DFT results

* adsorbed cyclo[CCCH2CHCHCHCHCH2] on θ-phase CuAl2(101) with Al/Cu termination: rev-vdW-DF2 smallest bond length between C of the adsorbate and Al of the surface 1.98 Å, smallest bond length between C of the adsorbate and Cu of the surface 2.15 Å, longest carbon-carbon bond length in the adsorbate 1.54 Å